Computed values

Q: What does DFT (r2SCAN) give for Zr$_{3}$Pd$_{3}$Sb$_{4}$ in I-43d (temp. 300 K)?
A: The median MFP of heat-carrying phonons is 32 nm, the v$_{median}$ of heat-carrying phonons is 2.2 km/s and the median relaxation time τ of the heat carriers is 14 ps.

Task: estimate the DFT (r2SCAN) result for YBO$_{3}$ in Cmcm (temp. 300 K).
Answer: median MFP of heat-carrying phonons 67 nm, v$_{median}$ of heat-carrying phonons 4.2 km/s and median relaxation time τ of the heat carriers 12 ps